Simulation summary

rhombohedral HfSnPb2O6 (R3m) | DFT-r2SCAN | calculated bandgap: 3.45 eV
monoclinic caesium dihydrogen phosphate (P21/m) | revPBE+D3(BJ) | CBM effective mass: 0.48 m_0
cubic diindium monoxide (Pn-3m) | revPBE | average DOS within approximately ±0.2 eV of the Fermi level: 0.564 states/eV per atom
orthorhombic Hf2BiKO6 (Amm2), at 15 GPa | DFT-PBE | calculated minimum direct band gap: 4.197 eV
rhombohedral Al2SeS (R3m) | PET-OMAD-S+D3(BJ) (machine-learned potential) | mean atomic volume: 21.8 Å³/atom
orthorhombic TaTi (Cmmm), under biaxial strain of +3% in the (001) plane, other dimensions fixed | EAM (force field) (remark: without LO-TO splitting) | top zone-centre optical mode: 225 1/cm
hexagonal KGeAsCl2 (P-6m2), at 4.5 GPa | MACE-MPA-0 (machine-learned potential) | mean atomic volume: 26.1 Å³/atom
tetragonal SnHgSTe (P4/mmm) | MS2 | average DOS within approximately ±0.2 eV of the Fermi level: 0.243 states/eV per atom | Fermi velocity averaged over the Fermi surface: 7.821 10⁵ m/s
Si3C2Ge (Cmc21) | SCAN (remark: doubtful: it includes the strain energy of another functional's geometry) | heat of formation: 0.11 eV per atom
tetragonal TiZrBa2O6 (P4/mmm), uniaxially strained by +2.4% along [110], zero transverse strain | DFT-PBE | CBM effective mass: 0.75 m_0
orthorhombic FeAuOTe (Cmme) | DFT-PBE | average DOS within approximately ±0.4 eV of the Fermi level: 0.725 states/eV per atom | largest atomic spin magnetic moment: 3.168 μB
LiCrSi2O6 (C2/c), spins ferromagnetic | DFT-PBE | magnetic moment: 0.30 Bohr magnetons per atom
simple cubic elemental bismuth | RPBE | average DOS within approximately ±0.2 eV of the Fermi level: 0.605 states/eV per atom
aluminium nitride, [0001], [1-100] shear strain component = +1.2% | RPBE+D4 | strain energy: 0.527 meV per atom | stress in shear: 1.341 GPa
InTe, sheet, on the lattice of InSe | DFT (LDA) (remark: without LO-TO splitting) | top zone-centre optical mode: 231 1/cm
tetragonal Cu2BaPI (I4mm) | PET-OMat-S+D3(BJ) (machine-learned potential) | heat of formation: -0.69 eV per atom